Calculated properties

The reaction C6H11O* + H2O → C6H12O + OH* at a full inhibitor layer of 3-hexyne (bound by hexyne + H* → C6H11*; 3.0 per nm²) on hydroxylated m-ZrO2(-111) with 4.5 bridging OH/nm² (1.33 nm² supercell, gas pressure 10 Pa) was studied in transition-state theory on ωB97M-V//r2SCAN+rVV10 (remark: r2SCAN+rVV10 missed its lab check on layers' densities and losses; the top comes before the co-reactant splits), where its Arrhenius activation energy of the reaction from the adsorbed state (250 °C) equals 1.58 eV, its log10 of the rate constant of the reaction from the adsorbed state in s⁻¹ (250 °C) equals -2.3, its log10 of the reverse rate constant in s⁻¹ (250 °C) equals 5.9 and its log10 of the reaction probability per collision (250 °C) equals -8.3.
Within transition-state theory on ωB97M-V//r2SCAN+rVV10 with a CCSD(T) cluster correction, the reaction N-SiCl3* + NH3 → N-SiCl2(NH2)* + HCl (co-reactant's ligand exchange; following N-H* + SiCl4 → N-SiCl3* + HCl; the grafted Si is bonded to one NH of the surface) on β-Si3N4(0001) substrate with reactive-site densities of 6.0 NH2/nm² and 6.0 NH/nm² (1.50 nm² supercell) (remark: r2SCAN+rVV10 missed its lab check on barriers; the products lie above the transition state) is found to have a log10 of the rate of crossing the barrier in s⁻¹ (from the gas at 1 Torr, per free site, 100 °C) of -3.3, a log10 of the rate of crossing the barrier in s⁻¹ (from the gas at 1 Torr, per free site, 200 °C) of -2.3, a log10 of the rate of crossing the barrier in s⁻¹ (from the gas at 1 Torr, per free site, 300 °C) of -1.7, a log10 of the rate of crossing the barrier in s⁻¹ (from the gas at 1 Torr, per free site, 400 °C) of -1.2, a log10 of the rate constant of crossing the barrier in s⁻¹ (from the adsorbed state, 100 °C) of 5.9 and a log10 of the rate constant of crossing the barrier in s⁻¹ (from the adsorbed state, 200 °C) of 7.4.
oxygen vacancy (V_O) in amorphous indium gallium zinc oxide with In:Ga:Zn = 5:1:6 (averaged over samples) was studied in r2SCAN + transition-state theory (remark: a learned potential made the glass; not checked against measurements), where its log10 of the defect's diffusivity in cm²/s (charge +2, at 100 °C) equals -17.5, its log10 of the defect's diffusivity in cm²/s (charge +2, at 200 °C) equals -14.1, its log10 of the defect's diffusivity in cm²/s (charge +2, at 300 °C) equals -12.0 and its log10 of the defect's diffusivity in cm²/s (charge +2, at 400 °C) equals -10.5.
A vacant gallium site in indium gallium zinc oxide [No. 10] (Ga and Zn ordered in rows, charge 0, spin 1/2, about C1 symmetry, nucleus: Zn with 5 O at 1.95 to 2.24 Å, 2.94 Å from the atom with the most spin) was studied in DD-PBE0 on HSE06 geometries (remark: the state is in doubt), where its quadrupole coupling eQVzz/h of ⁶⁷Zn equals 19.3 MHz and its net spin on the atom (in its Voronoi cell) equals 0.001 electrons.
An O atom (bonded to 2 In and 2 Zn at 2.01 to 2.22 Å) in a-InGaZnO (In:Ga:Zn = 4:1:1) (defect-free quenched configuration #2) was studied in DFT (r2SCAN) (remark: such values missed their lab check; a learned potential made the glass), where its quadrupole coupling C_Q of ¹⁷O equals -2.03 MHz and its field-gradient asymmetry η equals 0.66.
Interstitial F next to interstitial F in bixbyite In2O3 [Ia-3] (charge -1, spin 1/2, about C1 symmetry, nucleus: O with 3 In at 2.13 to 2.26 Å and 1 F at 2.31 Å, with the most spin) was studied in hybrid DFT (HSE06), where its isotropic ¹⁷O hyperfine coupling a equals -50.9 MHz, its axial ¹⁷O hyperfine coupling b (A∥ = a + 2b) equals -131 MHz, its quadrupole coupling eQVzz/h of ¹⁷O equals -13.6 MHz, its field-gradient asymmetry η equals 0.06, its net spin on the atom (in its Voronoi cell) equals 0.875 electrons and its net s spin on the atom (in its PAW sphere) equals 0.013 electrons.
LaOs2 [P63/mmc] (r2SCAN structure) was studied in LAK + Boltzmann transport with a constant mean free path (remark: the same calculation in r2SCAN missed its lab check; a component's sign depends on the scattering that is assumed), where its ordinary weak-field Hall coefficient at 295 K (negative if electron-like) (field along a) equals 0.131 ×10⁻¹⁰ m³/C, its ordinary weak-field Hall coefficient at 295 K (negative if electron-like) (field along c) equals -1.36 ×10⁻¹⁰ m³/C and its ordinary weak-field Hall coefficient at 295 K (negative if electron-like) (averaged over directions) equals -0.367 ×10⁻¹⁰ m³/C.
Within DFT (PBEsol), randomly placed interstitial N atoms in Co [P63/mmc] (6.2 per 100 lattice sites, begun with parallel moments) is found to have a rough share of the projected density of states at the Fermi level (on Co) of 99 % and a rough share of the projected density of states at the Fermi level (on N) of 1 %.